- tetragonal SrMgZrPt2 (space group I-4m2): DFT (r2SCAN) field gradient Vzz (Sr) 4.52 ×10²¹ V/m², field gradient's asymmetry (Sr) 0.00, quadrupole coupling size (Sr) 33.3 MHz, highest NQR line (Sr) 5.55 MHz, field gradient Vzz (Mg) 0.97 ×10²¹ V/m², field gradient's asymmetry (Mg) 0.00
- V3O6(AsO4) (space group P-4m2): r²SCAN+rVV10 field gradient Vzz (As) 4.91 ×10²¹ V/m², field gradient's asymmetry (As) 0.00, quadrupole coupling size (As) 36.9 MHz, highest NQR line (As) 18.4 MHz
- hexagonal LaCuPb (space group P6_3/mmc): DFT (r2SCAN) field gradient Vzz (La) -0.53 ×10²¹ V/m², field gradient's asymmetry (La) 0.00, quadrupole coupling size (La) 2.63 MHz, highest NQR line (La) 0.563 MHz, field gradient Vzz (Cu) 5.59 ×10²¹ V/m², field gradient's asymmetry (Cu) 0.00
- trigonal CsNaTcBr6 (space group P-31c): r²SCAN+rVV10 field gradient Vzz (Cs) -5.08 ×10²¹ V/m², field gradient's asymmetry (Cs) 0.00, quadrupole coupling size (Cs) 0.421 MHz, highest NQR line (Cs) 0.090 MHz, field gradient Vzz (Na) 0.31 ×10²¹ V/m², field gradient's asymmetry (Na) 0.01
- Y3BO6 (space group Cmc21): DFT (r2SCAN) field gradient Vzz (B) -0.149 ×10²¹ V/m², field gradient's asymmetry (B) 0.64, quadrupole coupling size (B) 0.146 MHz, highest NQR line (B) 0.078 MHz
- Ba2Pd4AuSn3 (space group P-4m2): DFT (r2SCAN) field gradient Vzz (Ba) 1.52 ×10²¹ V/m², field gradient's asymmetry (Ba) 0.55, quadrupole coupling size (Ba) 8.67 MHz, highest NQR line (Ba) 4.55 MHz
- monoclinic C10H14CoN2O10P2 (space group P2_1/c): r²SCAN+rVV10 field gradient Vzz (N) 4.65 ×10²¹ V/m², field gradient's asymmetry (N) 0.33, quadrupole coupling size (N) 2.30 MHz, highest NQR line (N) 1.92 MHz, field gradient Vzz (Co) 10.6 ×10²¹ V/m², field gradient's asymmetry (Co) 0.19
- hexagonal NbCoZn (space group P-62m): DFT (r2SCAN) field gradient Vzz (Nb) 1.34 ×10²¹ V/m², field gradient's asymmetry (Nb) 0.24, quadrupole coupling size (Nb) 10.4 MHz, highest NQR line (Nb) 1.72 MHz, field gradient Vzz (Zn) 1.84 ×10²¹ V/m², field gradient's asymmetry (Zn) 0.67
- tetragonal Mg2Co (space group I4/mcm): DFT (r2SCAN) field gradient Vzz (Mg) -2.51 ×10²¹ V/m², field gradient's asymmetry (Mg) 0.31, quadrupole coupling size (Mg) 12.1 MHz, highest NQR line (Mg) 3.56 MHz, field gradient Vzz (Co) 1.96 ×10²¹ V/m², field gradient's asymmetry (Co) 0.00
- tetragonal Cs3MnBr5 (space group I4/mcm): r²SCAN+U+rVV10 field gradient Vzz (Mn) -0.68 ×10²¹ V/m², field gradient's asymmetry (Mn) 0.00, quadrupole coupling size (Mn) 5.41 MHz, highest NQR line (Mn) 1.62 MHz
- triclinic RePCl9 (space group P-1): r²SCAN+rVV10 field gradient Vzz (Re) -16.4 ×10²¹ V/m², field gradient's asymmetry (Re) 0.13, quadrupole coupling size (Re) 768 MHz, highest NQR line (Re) 230 MHz, field gradient Vzz (P) -0.48 ×10²¹ V/m², field gradient's asymmetry (P) 0.52
- orthorhombic Y3Ru2Si3 (space group Cmcm): DFT (r2SCAN) field gradient Vzz (Ru) -5.18 ×10²¹ V/m², field gradient's asymmetry (Ru) 0.36, quadrupole coupling size (Ru) 57.7 MHz, highest NQR line (Ru) 16.9 MHz
- alpha-NaFeO2 (space group R-3m): r²SCAN+U field gradient Vzz (Na) -1.14 ×10²¹ V/m², field gradient's asymmetry (Na) 0.00, quadrupole coupling size (Na) 2.86 MHz, highest NQR line (Na) 1.43 MHz, field gradient Vzz (Fe) 2.23 ×10²¹ V/m², field gradient's asymmetry (Fe) 0.00
- tetragonal CaRhAsF (space group P4/nmm): DFT (r2SCAN) field gradient Vzz (Ca) 0.43 ×10²¹ V/m², field gradient's asymmetry (Ca) 0.00, quadrupole coupling size (Ca) 0.420 MHz, highest NQR line (Ca) 0.090 MHz, field gradient Vzz (Rh) 2.85 ×10²¹ V/m², field gradient's asymmetry (Rh) 0.00
- Ca5Ni6Ge6 (space group Im-3m): DFT (r2SCAN) field gradient Vzz (Ni) -0.09 ×10²¹ V/m², field gradient's asymmetry (Ni) 0.00, quadrupole coupling size (Ni) 0.336 MHz, highest NQR line (Ni) 0.168 MHz, field gradient Vzz (Ge) 0.51 ×10²¹ V/m², field gradient's asymmetry (Ge) 0.00
- tetragonal NbV2Ir3 (space group P4/mmm): DFT (r2SCAN) field gradient Vzz (Nb) -2.36 ×10²¹ V/m², field gradient's asymmetry (Nb) 0.00, quadrupole coupling size (Nb) 18.3 MHz, highest NQR line (Nb) 3.05 MHz, field gradient Vzz (V) 1.01 ×10²¹ V/m², field gradient's asymmetry (V) 0.00